YbNiGa4 in Cmcm | r2SCAN | permittivity at 633 nm (ε1) -6.0 | permittivity at 633 nm (ε2) 26
InMo<sub>3</sub>Se<sub>3</sub> in P6<sub>3</sub>/m | r2SCAN+rVV10 | field gradient Vzz (In) 1.22 ×10²¹ V/m² | field gradient's asymmetry (In) 0.00 | quadrupole coupling size (In) 22.7 MHz | highest NQR line (In) 3.78 MHz | field gradient Vzz (Mo) -6.61 ×10²¹ V/m² | field gradient's asymmetry (Mo) 0.73
(O<sub>2</sub>)Bi<sub>2</sub>F<sub>6</sub> in Cmce | r2SCAN+rVV10 | nearest neighbours (O–O) 1.20 Å | nearest neighbours (Bi–F) 2.12 Å
Zr10VBi5 in I422 | r2SCAN | electrons per atom (filled shells, Bi 6p) 3.6 | band centre from the Fermi level (filled shells, Bi 6p) -3.62 eV
La2Co2Ge in C2/c | r2SCAN | quadrupole coupling size (Co) 12.6 MHz | highest NQR line (Co) 2.43 MHz | field gradient Vzz (Ge) 1.28 ×10²¹ V/m² | field gradient's asymmetry (Ge) 0.41 | quadrupole coupling size (Ge) 6.09 MHz | highest NQR line (Ge) 1.00 MHz
Ru<sub>2</sub>Ir in Cm | r2SCAN | wavelength (dip in reflectance) 670 nm | reflectance (dip in reflectance) 65 %
Ba<sub>4</sub>Cu<sub>3</sub>TiO<sub>9</sub> in Pm-3n | r2SCAN | shear modulus 63.0 GPa | Young's modulus 163 GPa | Poisson ratio 0.29 | density 6.33 g/cm³ | hydrostatic bulk modulus 131 GPa | universal anisotropy index 0.01
C<sub>16</sub>H<sub>32</sub>O<sub>4</sub> in P-1 | r2SCAN+rVV10 | nearest neighbours (C–H) 1.09 Å | nearest neighbours (C–C) 1.33 Å | nearest neighbours (C–O) 1.40 Å
Ca<sub>4</sub>Cu<sub>3</sub>Ge in Pmm2 | r2SCAN | volume 24.2 Å³ per atom
half-Heusler YNiSb, 121Sb Mössbauer spectrum | r2SCAN | isomer shift against InSb (Sb) 2.15 mm/s | quadrupole coupling (Sb) 0.00 mm/s
NbFePt6 in P4/mmm | r2SCAN | mean Bader charge (Nb) 1.75 e | mean Bader charge (Fe) 1.00 e | mean Bader charge (Pt) -0.46 e
Lu<sub>3</sub>Cu<sub>4</sub>Ge<sub>4</sub> in Immm | r2SCAN | colour CIELAB (L*) 74 | colour CIELAB (a*) 4 | colour CIELAB (b*) -1 | colour CIELAB (C*) 4
Ra<sub>2</sub>Sr<sub>2</sub>Sb<sub>2</sub>O in I4/mmm | HSE06 | calculated least direct gap 1.10 eV | calculated band gap with spin-orbit coupling 0.81 eV | calculated least direct gap with spin-orbit coupling 0.81 eV
K<sub>2</sub>S<sub>2</sub>O<sub>8</sub> in P-1 | r2SCAN | hydrostatic bulk modulus 18.6 GPa
ordered Hf<sub>0.75</sub>Zr<sub>0.25</sub>As in P3m1 | r2SCAN | band centre from the Fermi level (filled shells, As 4p) -4.14 eV
Ba<sub>3</sub>Ga<sub>5</sub> in P6<sub>3</sub>/mmc | r2SCAN | resistivity times mean free path along worst axis 43.0 ×10⁻¹⁶ Ω m²
La6Co2Rh in P-31m | r2SCAN+rVV10 (remark: metallic, and in good metals electrons carry most of the heat) | bulk over shear modulus 3.23 | longitudinal sound speed 2.17 km/s | transverse sound speed 1.01 km/s | mean sound speed 1.14 km/s | Debye temperature 108 K | minimum lattice thermal conductivity 0.24 W/(m K)
Ti<sub>8</sub>Au<sub>2</sub>C<sub>3</sub>N<sub>3</sub> in P-3m1 | r2SCAN | electrons per atom (filled shells, Ti 3d) 2.7 | band centre from the Fermi level (filled shells, Ti 3d) -3.02 eV | electrons per atom (filled shells, Au 5d) 9.6 | band centre from the Fermi level (filled shells, Au 5d) -4.80 eV | electrons per atom (filled shells, C 2p) 3.4 | band centre from the Fermi level (filled shells, C 2p) -3.35 eV
Zn<sub>2</sub>SiO<sub>4</sub>-IV | r2SCAN | elastic constant (C11) 224 GPa | elastic constant (C12) 83.5 GPa | elastic constant (C13) 90.7 GPa | elastic constant (C22) 216 GPa | elastic constant (C23) 86.0 GPa | elastic constant (C33) 147 GPa
C<sub>5</sub>H<sub>13</sub>KN<sub>2</sub>O<sub>9</sub>P<sub>2</sub> in P-1 | r2SCAN+rVV10 | electron mass (at 3° from b) 1.6 m_e | electron mass (at 6° from a) 2.9 m_e
Li<sub>2</sub>SrSnS<sub>4</sub> in I-42m | r2SCAN | gap slope with pressure 3.9 meV/GPa | calculated gap slope with log volume -0.15 eV | calculated least direct gap slope with log volume -0.15 eV | hydrostatic bulk modulus 39.8 GPa
FeNi6Zn in P4/mmm | r2SCAN | log moment slope with log volume 0.58 | hydrostatic bulk modulus 201 GPa
NiAuS2 in R-3m | r2SCAN | states at the Fermi level 0.38 per eV per atom
Ca2CuIn in P4/mmm | r2SCAN | nearest neighbours (Ca–Cu) 3.08 Å | nearest neighbours (Ca–In) 3.34 Å
Ba3Mn2TiO9 in P63/mmc | r2SCAN+U | electron mass (in the ab plane) 13 m_e | electron mass (along c) 12 m_e
W3Te2Se2S2 in P3m1 | r2SCAN+rVV10 | gap slope with pressure 4.3 meV/GPa | calculated gap slope with log volume -0.15 eV | calculated least direct gap slope with log volume -1.48 eV | hydrostatic bulk modulus 34.5 GPa
Li<sub>2</sub>Al(CO<sub>3</sub>)(PO<sub>4</sub>) in P2<sub>1</sub>/m | r2SCAN | electrons per atom (filled shells, O 2p) 5.0 | band centre from the valence band top (filled shells, O 2p) -3.01 eV
Hf2CoCuGe2 in P3m1 | r2SCAN | colour CIELAB (L*) 76 | colour CIELAB (a*) 0.00 | colour CIELAB (b*) 0.00 | colour CIELAB (C*) 1
celestine (SrSO4) in Pnma | r2SCAN | mean Bader charge (Sr) 1.74 e | mean Bader charge (S) 4.08 e | mean Bader charge (O) -1.45 e
LiAlSe2 in Pna21 | r2SCAN | quadrupole coupling size (Al) 0.650 MHz | highest NQR line (Al) 0.194 MHz
Sr2AgZn4Ga3 in P-4m2 | r2SCAN | mean Bader charge (Sr) 1.38 e | mean Bader charge (Ag) -0.50 e | mean Bader charge (Zn) -0.21 e | mean Bader charge (Ga) -0.47 e
Pr<sub>3</sub>Co<sub>3</sub>Ga in Cmcm | r2SCAN | electrons per atom (filled shells, Pr 5d) 2.3 | band centre from the Fermi level (filled shells, Pr 5d) -1.84 eV | electrons per atom (filled shells, Co 3d) 7.8 | band centre from the Fermi level (filled shells, Co 3d) -2.15 eV | electrons per atom (filled shells, Ga 4s) 1.2 | band centre from the Fermi level (filled shells, Ga 4s) -6.77 eV